{"formula": "Mo/Al(111) (single adatom, 3% biaxial tensile strain)", "xc": "r2SCAN+rVV10", "remark": "functionals disagree on its spin", "distance to the nearest Al atom (at the easiest hop's saddle) [Å]": 2.58, "height above the clean surface's outermost atom (at the easiest hop's saddle) [Å]": 1.92, "Bader charge (at the easiest hop's saddle) [e]": -1.00, "magnitude of its Hirshfeld spin moment (at the easiest hop's saddle) [μB]": 3.41}